Calculated properties

According to DFT (PBEsol), MoW$_{5}$ in No. 12 has a mean distance from the W site to its first shell of neighbours of 2.887 Å.